When CsMnTe2 (I-4m2) is calculated with r2SCAN+rVV10, the spin polarisation of a current along its best direction is 0.0 %, the largest altermagnetic splitting is 0.00 eV and the mean altermagnetic splitting is 0.000 eV.
We ran r²SCAN on Na2CuSiO4 (P42/m) and found that its spin polarisation of a current along its best direction is 0.0 %, its largest altermagnetic splitting is 0.00 eV, its mean altermagnetic splitting is 0.000 eV and its lead of the best altermagnetic order over the best other is -4.8 meV per magnetic atom.
We ran r2SCAN+U on FeZrF6 (P-1) and found that its spin polarisation of a current along its best direction is 0.0 %, its largest altermagnetic splitting is 0.00 eV and its mean altermagnetic splitting is 0.000 eV.
We ran r²SCAN on NiS2 (Pnnm, #58) and found that its spin polarisation of a current along its best direction is 0.0 %, its largest altermagnetic splitting is 0.00 eV, its mean altermagnetic splitting is 0.000 eV and its lead of the best altermagnetic order over the best other is -45.5 meV per magnetic atom.